{"compound": "tetragonal Pt4Pd4Bi", "space_group": "I4/mmm", "method": "DFT (PBEsol)", "remark": "without LO-TO splitting", "top zone-centre optical mode [cm-1]": 186}
{"compound": "Ca5Au4In", "space_group": "P4/mmm", "method": "PET-OMAD-S (machine-learned potential)", "remark": "without LO-TO splitting", "top zone-centre optical mode [cm-1]": 207}
{"compound": "monoclinic La6Co2N", "space_group": "C2/m", "method": "SevenNet-0 (machine-learned potential)", "remark": "doubtful: it relaxed to a cell whose proportions differ from the given one's by over 8%; without LO-TO splitting", "top zone-centre optical mode [cm-1]": 260}
{"compound": "Mg8In3", "space_group": "C2/m", "method": "PET-OMat-S (machine-learned potential)", "remark": "without LO-TO splitting", "top zone-centre optical mode [cm-1]": 223}
{"compound": "hexagonal RbCaCO3F", "space_group": "P-6m2", "method": "DFT (PBEsol)", "remark": "without LO-TO splitting", "top zone-centre optical mode [cm-1]": 1462}
{"compound": "tetragonal HfTaSi", "space_group": "I4/mmm", "method": "DFT (PBEsol)", "remark": "without LO-TO splitting", "top zone-centre optical mode [cm-1]": 364}
{"compound": "LiBaGaP2", "space_group": "C2/m", "method": "DFT (PBEsol)", "remark": "without LO-TO splitting", "top zone-centre optical mode [cm-1]": 470}
{"compound": "rhombohedral TlTaF6", "space_group": "R-3m", "method": "DFT (PBEsol)", "remark": "without LO-TO splitting", "top zone-centre optical mode [cm-1]": 676}
{"compound": "Hf2Pd3Ag", "space_group": "P4mm", "method": "DFT (PBEsol)", "remark": "without LO-TO splitting", "top zone-centre optical mode [cm-1]": 188}
{"compound": "tetragonal Ca2RhN2", "space_group": "I4/mmm", "method": "SevenNet-0 (machine-learned potential)", "remark": "without LO-TO splitting", "top zone-centre optical mode [cm-1]": 638}
{"compound": "tetragonal YAg2GaAl", "space_group": "P4/nmm", "method": "PET-OMAD-S (machine-learned potential)", "remark": "without LO-TO splitting", "top zone-centre optical mode [cm-1]": 294}
{"compound": "Y6N5F", "space_group": "C2/m", "method": "DFT (PBEsol)", "remark": "without LO-TO splitting", "top zone-centre optical mode [cm-1]": 517}
{"compound": "cubic ScCoPdAl", "space_group": "F-43m", "method": "SevenNet-l3i5 (machine-learned potential)", "remark": "without LO-TO splitting", "top zone-centre optical mode [cm-1]": 258}
{"compound": "RuRh2Co", "space_group": "P4/mmm", "method": "DFT (PBEsol)", "remark": "without LO-TO splitting", "top zone-centre optical mode [cm-1]": 255}
{"compound": "V4Cr5", "space_group": "I4/mmm", "method": "DFT (PBEsol)", "remark": "without LO-TO splitting", "top zone-centre optical mode [cm-1]": 338}
{"compound": "rhombohedral Sc2SbS", "space_group": "R-3m", "method": "DFT (PBEsol)", "remark": "without LO-TO splitting", "top zone-centre optical mode [cm-1]": 309}